[HSE06] unbroken Si-O bond near the interface between amorphous SiO2 and β-Ga2O3(-201), 1.7 Å into the amorphous SiO2 from interface 1, total charge 0, reaction: Si-O + H2O → Si-OH + H-O (remark: one path at one site in one model; the bonds that change differ from those named; not checked against measurements): energy of the initial state with respect to the neutral site plus free H2O = 0.79 eV, ΔETS vs. neutral site + H2O(g) = 0.86 eV, final-state energy, EFS, with the bare neutral site and H2O in the gas phase as the energy zero = -0.25 eV
[RPBE] regular Si-Si bond near the SiO2/relaxed Si0.25Ge0.75(001) interface, 0.7 Å into the Si0.25Ge0.75 from interface 2, total charge 0, reaction: Si-Si + H2O → Si-OH + H-Si (remark: one path at one site in one model; the bonds that change differ from those named; the reactants have a lower arrangement; not checked against measurements): energy of the initial state with respect to the neutral site plus free H2O = 0.71 eV